A C atom (bonded to 3 C and Ru; one of 2 alike) of intact adsorbed Ru(EtCp)2 on Ru(0001)-(2×2) with 0.25 ML of O in hcp sites (adsorbed at a surface density of 0.99 × 10¹⁴ per cm²) was studied in r²SCAN ΔSCF on r²SCAN+rVV10 geometries (remark: not checked against measurements), where its initial-state part of the C 1s shift (relative to C bonded to 3 C and Ru in gaseous Ru(EtCp)2, after adding the adsorbate-free surface's work function) equals 1.40 eV.

Within r²SCAN ΔSCF on r²SCAN+rVV10 geometries, a C atom (bonded to 3 H and Si; one of 3 alike) of intact adsorbed SiMe3(NMe2) on bare (110)-oriented tungsten surface (adsorbed at a surface density of 0.88 × 10¹⁴ per cm²) (remark: not checked against measurements) is found to have a ΔBE_initial(C 1s) vs. C bonded to 3 H and Si in Me3SiNMe2(g), with Φ of the adsorbate-free surface added of 1.88 eV.

Within r²SCAN ΔSCF on r²SCAN+rVV10 geometries, a C atom (bonded to 2 C and O) of intact adsorbed acetylacetone (enol) on pristine p(2×2)-reconstructed Si(100) with buckled dimers (adsorbed at a surface density of 0.85 × 10¹⁴ per cm²) (remark: not checked against measurements; at best metastable, as a reacted form is lower) is found to have an initial-state part of the C 1s shift (relative to C bonded to O and 2 C in gaseous Hacac, 1.25, 1.43 and 1.50 Å from its heavy neighbours) of 0.21 eV.

Within r²SCAN ΔSCF on r²SCAN+rVV10 geometries, a C atom (bonded to H, C and N; one of 2 alike) of intact adsorbed 1,3-dimethylimidazol-2-ylidene on clean (100) surface of TiN (adsorbed at a surface density of 0.86 × 10¹⁴ per cm²) (remark: not checked against measurements) is found to have an initial-state part of the C 1s shift (relative to C bonded to H, C and N in gaseous IMe, after adding the adsorbate-free surface's work function) of 1.16 eV.

Within r²SCAN ΔSCF on r²SCAN+rVV10 geometries, a C atom (bonded to 3 H and C; 4.0 Å above the adsorbate-free surface's top heavy atom) of intact adsorbed iPrOH on clean (110) surface of NiAl (adsorbed at a surface density of 1.08 × 10¹⁴ per cm²) (remark: not checked against measurements) is found to have an initial-state part of the C 1s shift (relative to C bonded to 3 H and C in gaseous iPrOH, after adding the adsorbate-free surface's work function) of 1.76 eV.

Within r²SCAN ΔSCF on r²SCAN+rVV10 geometries, a C atom (in C6H18N3Si; bonded to 3 H and N; one of 6 alike) of reacted SiH(NMe2)3 (split into C6H18N3Si (on Ru) and H (on Ru)) on clean (110) surface of RuAl (adsorbed at a surface density of 1.00 × 10¹⁴ per cm²) (remark: not checked against measurements; other products may be lower) is found to have an initial-state part of the C 1s shift (relative to C bonded to 3 H and N in gaseous SiH(NMe2)3, after adding the adsorbate-free surface's work function) of 1.03 eV.

Within r²SCAN ΔSCF on r²SCAN+rVV10 geometries, a C atom (in CHCl3MoO2; bonded to H and 2 O) of the adsorbed product of the step O-MoCl4* + HCOOH → O-MoCl3(O2CH)* + HCl (earlier: MoCl5 binds at O-H and loses Cl as HCl) on low-cristobalite SiO₂ (101) facet terminated by single silanols at 4.9/nm² (adsorbed at a surface density of 0.61 × 10¹⁴ per cm²) (remark: not checked against measurements; the product may have lower forms) is found to have an initial-state part of the C 1s shift (relative to C bonded to H and 2 O in gaseous HCOOH) of 1.28 eV.

Within r²SCAN ΔSCF on r²SCAN+rVV10 geometries, a C atom (bonded to H, 2 C and Hf; one of 5 alike) of intact adsorbed HfCp(NMe2)3 on bare (111)-oriented rhodium surface (adsorbed at a surface density of 1.01 × 10¹⁴ per cm²) (remark: not checked against measurements) is found to have an initial-state part of the C 1s shift (relative to C bonded to H, 2 C and Hf in gaseous HfCp(NMe2)3, after adding the adsorbate-free surface's work function) of 1.94 eV.

Within r²SCAN ΔSCF, the nitrogen–carbon complex (N_O–C_Al) in sapphire (Al₂O₃) (charge 0, atom: C with 1 N at 1.29 Å and 2 O at 1.36 to 1.37 Å, part of the defect) (remark: such values missed their lab check) is found to have a C 1s BE shift due to initial-state effects, relative to the C-on-Al defect at q = +1 of -2.06 eV.

A C atom (in C8H10O2Ru; bonded to 3 C and Ru; one of 2 alike) of reacted tricarbonyl(2,3-dimethylbutadiene)ruthenium (split into C8H10O2Ru (on Mo) and CO (on Mo)) on bare (110)-oriented molybdenum surface (adsorbed at a surface density of 0.89 × 10¹⁴ per cm²) was studied in r²SCAN ΔSCF on r²SCAN+rVV10 geometries (remark: not checked against measurements; other products may be lower), where its initial-state part of the C 1s shift (relative to C bonded to 3 C and Ru in gaseous Ru(dmbd)(CO)3, after adding the adsorbate-free surface's work function) equals 0.39 eV.

Within r²SCAN ΔSCF on r²SCAN+rVV10 geometries, a C atom (bonded to 3 H and C; one of 4 alike) of intact adsorbed Si(OEt)4 on bare CoSi2(111), ending in a Si-Co-Si trilayer (coverage 0.91 per nm²) (remark: not checked against measurements) is found to have an initial-state part of the C 1s shift (relative to C bonded to 3 H and C in gaseous Si(OEt)4, after adding the adsorbate-free surface's work function) of 1.84 eV.